DFT results

compound, space group, system, theory, remark, vacuum work function [eV]
FrCuAs, C2/m, "(010) slab, slab thickness = 8.3 Å", optPBE-vdW, -, 3.91
ZrGaSe, P4/nmm, "(100) slab, slab thickness = 5.5 Å", GGA-PBEsol, -, 4.05
BaAl2Ge2, I4/mmm, "(101) surface, 4.0 Å film", GGA-PBEsol, -, 4.24
VSnSSe3, Pm, "sheet, 1 layer", rev-vdW-DF2, -, 5.69
BaCu2Si, Pmmn, "(100) slab, slab thickness = 8.3 Å", r2SCAN+SOC, -, 2.87
La4RuIr, Cmmm, "(100) slab, slab thickness = 4.7 Å", HSE, -, 2.81
Pt2NiCu3, -, "(001)-oriented film, ~11 Å thick, indexed on the ordered crystal's axes", HSE, -, 5.31
Sc4O, Cmce, "(110) surface, 5.6 Å film", GGA-PBEsol, -, 3.00
V10Mn, C2/m, "(100) surface, 20.6 Å film", r2SCAN+rVV10, -, 3.96
V5Cr3, P4/mmm, "(110) slab, slab thickness = 4.1 Å", r2SCAN+rVV10, -, 4.80
VTlF2, R-3m, "(11-20) slab, slab thickness = 6.5 Å", GGA-PBEsol, -, 3.26
VW3CN3, P3m1, "(11-20) slab, slab thickness = 4.3 Å", HSE, -, 4.28
BaAg2GaGe, -, "(100)-oriented film, film thickness ~9 Å, plane indexed on the ordered lattice, Cu replacing the outermost Ag atoms", GGA-PBEsol, -, 2.85
TiPtSi2, Pmn21, "(100) slab, slab thickness = 10.0 Å", GGA-PBEsol, -, 4.41
Ni2AuSn4, R-3m, "(11-20) slab, slab thickness = 4.2 Å", HSE, -, 4.53
CaPdAlSi2, I-4m2, "(100) slab, slab thickness = 4.1 Å", N12, -, 3.59
Sb4S2SeTe3, Cm, "atomically thin sheet, 3 ML", HISS+SOC, doubtful, 6.28
PdAu3Al, C2/m, "(110) slab, slab thickness = 11.4 Å", HSE, -, 4.71
MnFeS2, P-4m2, "sheet, 1 layer", r2SCAN+D3(BJ), doubtful, 5.34
β-MoB, Cmcm, "(100) surface, 4.7 Å film", r²SCAN, -, 4.29
Cu2Al, -, "(10-10)-oriented film, roughly 11 Å in thickness, a {211} face of the cubic parent, outermost aluminum substituted with silver", HSE, -, 4.25
CaIrGaAl, C2/m, "(001) slab, slab thickness = 7.1 Å", vdW-DF-cx, -, 3.74
PdAuIn2, P4/mmm, "(110) surface, 9.4 Å film", r²SCAN, "doubtful: the k-mesh, or the interpolation on it, may be too coarse", 4.43
Pd3InSn, C2/m, "(100) slab, slab thickness = 4.9 Å", GGA-PBEsol, -, 4.60
YbHg2, -, "(11-20) film, about 10 Å thick", TASK, -, 3.41
WFePt2, P4/mmm, "(110) surface, 7.7 Å film", HSEsol, -, 4.88
SrGaSb, Pnma, "(100) slab, slab thickness = 12.1 Å", r²SCAN, -, 3.95
MoIr3Al2, P4/mmm, "(101) slab, slab thickness = 13.8 Å", r2SCAN+SOC, -, 4.25
YTiIr2Al, I-4m2, "(100) slab, slab thickness = 6.0 Å", DFT-LDA, -, 3.57
YZr2Ga, Cmcm, "(110) surface, 4.2 Å film", HSE12s, -, 2.90
Co2PtNi2, -, "(001) film, about 8 Å thick ({110} on the underlying tetragonal axes), with Pd for the outermost Co", HISS, doubtful, 4.20
Ir3Zn, I4/mmm, "(100) slab, slab thickness = 9.6 Å", r2SCAN+D3(BJ), -, 5.35